Calculated properties

compound; space group; theory; result
Tl3Cr2SbSe6; C2/m, no. 12; r2SCAN+rVV10; N(E_F) with SOC 0.09 per eV per atom
CsLiSnCl6; P312, no. 149; r2SCAN+rVV10; "electron density-of-states effective mass 1.4 mₑ; conduction-band effective DOS at 300 K 4e+19 cm^-3; energy separation between the two lowest conduction bands 2.98 eV; hole effective mass m_p* 9.2 mₑ; DOS effective mass m*_DOS (holes) 15 mₑ; effective DOS N_v (T = 300 K) 1.5e+21 cm^-3"
Bi3GaO6; P21/c; DFT-r2SCAN; "shear modulus of elasticity 52.5 GPa; elastic modulus (E) 140 GPa; Poisson's ratio 0.33; D_calc 9.49 g cm⁻³; bulk modulus 140 GPa; Ranganathan–Ostoja-Starzewski anisotropy index 0.29"
Cs2KMn(CN)6; P21/c, no. 14; DFT-r2SCAN; "E_hull 135 meV atom⁻¹; atomisation energy per atom 5.21 eV atom⁻¹; D_calc 2.42 g cm⁻³"
Cr2Sb3; C2/m; DFT-r2SCAN; net spin moment 0.00 μ_B/atom
Nb2Co2AlSb; I-42d, no. 122; DFT-r2SCAN; energy separation ΔE to the next valence band 0.00 eV
Ta4FeNi; I422, no. 97; DFT-r2SCAN; "mean Ta Bader volume 16.0 Å3; mean Fe Bader volume 14.2 Å3; mean Ni Bader volume 14.2 Å3"
ScMnSi; P-62m; DFT-r2SCAN; bulk modulus B_0 97 GPa
Ac2AuP2O; C2/m, no. 12; DFT-r2SCAN; average volume per atom 23.1 Å3/atom
NaMnVO4; Pnma, no. 62; DFT-HSE06; calculated E_g 3.57 eV
YIr2Al2; I4/mmm, no. 139; DFT-r2SCAN; "reflection dip wavelength λ_dip 420 nm; reflectance at the dip 50 %"
Cr4GeC2S; P-6m2, no. 187; DFT-r2SCAN; "first-neighbor distance r(Cr–C) 2.03 Å; first-neighbor distance r(Cr–S) 2.43 Å; first-neighbor distance r(Cr–Ge) 2.69 Å"